[r2SCAN+rVV10] (11-21)-oriented CsBiTe2 surface (P63/mmc, No. 194): surface energy σ = 0.39 J m⁻²
[r2SCAN] Mg4Ni4RuRh3In4 (P-43m), (221) surface, no spin: surface energy σ = 1.64 J m⁻²
[r2SCAN] (0001)-oriented Ta2Pd2C surface (P-3m1, No. 164): surface energy σ = 1.45 J m⁻²
[r2SCAN+rVV10] (210)-oriented TiO2 surface (Pm-3m, No. 221): surface energy σ = 1.23 J m⁻²; vs expt.: TiO2 (rutile, P42/mnm): mean surface energy 2.2 J/m² (calorimetry)